Heusler Co₂FeSi by HSEsol -> mean atomic volume 11 A^3/atom